First-principles data

ωB97X-D3(BJ) predicts that the metathesis reaction Sn(CH$_{3}$)$_{4}$(g) + SiH$_{3}$N(CH$_{3}$)$_{2}$(g) → Sn(N(CH$_{3}$)$_{2}$)(CH$_{3}$)$_{3}$(g) + SiH$_{3}$CH$_{3}$(g) has a r(Sn–N) for the bond formed in the first product of 2.03 angstrom, a Mayer bond order (MBO) of the newly formed Sn–N bond in the first product of 0.82, a charge on Sn in the first product from Hirshfeld population analysis of 0.56 e, a r(Si–C) for the bond formed in the second product of 1.87 angstrom, a MBO(Si–C) for the new bond in the second product of 1.10 and a q(Si) (Hirshfeld, second product) of 0.31 e.
ωB97X-D3(BJ) predicts that the transition state of the gas-phase protolysis Sn(N(CH3)2)4 + CH3OH → Sn(N(CH3)2)3(CH3O) + HN(CH3)2 (singlet pathway) has a length of the breaking Sn–N bond of 2.15 angstrom, a breaking-bond Sn-N MBO of 0.61, a length of the breaking H–O bond of 1.22 angstrom, a breaking-bond H-O MBO of 0.49, a bond-forming Sn···O distance of 2.33 angstrom and a Mayer bond order of the forming Sn-O bond of 0.45.